Formula; Symmetry; System; Functional; Remark; Result
La-Zn-Ga-Al compound LaZn2GaAl; Imm2, #44; -; mBEEF; -; density of states within about 0.2 eV of the Fermi level 0.287 states/eV per atom
Ba-Rh-Zn compound BaRh3Zn2; P6/mmm, #191; -2.4% biaxial strain in the (0001) plane; vdW-DF-C09; doubtful: the average over energy may be far from the value at the Fermi level itself, and can even change the other way; density of states within about 0.2 eV of the Fermi level 1.154 states/eV per atom
MoRuSi (molybdenum ruthenium silicide); P-6m2, #187; on the lattice of MoRuGe; DFT (PBEsol); -; "density of states within about 0.2 eV of the Fermi level 0.406 states/eV per atom; mean Fermi velocity 4.967 10⁵ m/s; shear modulus (Hill average) 86.60 GPa; Young's modulus (Hill average) 230.1 GPa; elastic constant C11 379.4 GPa; elastic constant C12 246.0 GPa"
Zr4SnC2Se; P-6m2; -; DFT (PBEsol); -; "density of states within about 0.2 eV of the Fermi level 0.350 states/eV per atom; shear modulus (Hill average) 98.26 GPa; Young's modulus (Hill average) 241.5 GPa; elastic constant C11 260.2 GPa; elastic constant C12 75.21 GPa; elastic constant C13 98.39 GPa"
NiAs-type ScTe; P63/mmc; -0.8% uniaxial strain along [11-20]; HSE06 hybrid DFT; -; density of states within about 0.2 eV of the Fermi level 0.484 states/eV per atom
Au2GaPb2; Cmc21; -2.25% uniaxial strain along [100], other dimensions held; DFT (PBEsol); -; "density of states within about 0.2 eV of the Fermi level 0.323 states/eV per atom; energy relative to the unstrained cell 3.653 meV/atom; uniaxial stress, positive in tension -2.066 GPa"
V-Fe-Ni compound VFeNi2; P4/mmm, #123; -0.5% biaxial strain in the (001) plane; PBEsol+SOC; doubtful; "density of states within about 0.2 eV of the Fermi level 0.790 states/eV per atom; largest spin moment on one atom 1.401 μB; largest orbital moment on one atom, in size 0.045 μB"
Cr-Hf-Pt compound CrHfPt6; P4/mmm, #123; -; PBEsol+SOC; -; "density of states within about 0.2 eV of the Fermi level 0.955 states/eV per atom; largest spin moment on one atom 2.892 μB; largest orbital moment on one atom, in size 0.138 μB"
ordered FeTe0.5Se0.5S; Pm, #6; at 12 GPa; DFT (PBEsol); -; density of states within about 0.2 eV of the Fermi level 0.129 states/eV per atom
PuGaSn; P6/mmm; -; DFT (PBEsol); -; "density of states within about 0.2 eV of the Fermi level 1.914 states/eV per atom; spin polarisation near the Fermi level 74.33 %; largest spin moment on one atom 5.323 μB"
Ir-Co-Cu-Al compound IrCo2Cu2Al; Imm2, #44; -; DFT-LDA; -; "density of states within about 0.2 eV of the Fermi level 1.154 states/eV per atom; spin polarisation near the Fermi level -47.75 %; largest spin moment on one atom 1.020 μB"
Hf-Ag-In compound Hf4AgIn3; I4/mmm, #139; +1% biaxial strain in the (100) plane; r2SCAN meta-GGA; -; "density of states within about 0.2 eV of the Fermi level 0.692 states/eV per atom; energy relative to the unstrained cell 1.984 meV/atom; mean in-plane stress, positive in tension 1.535 GPa"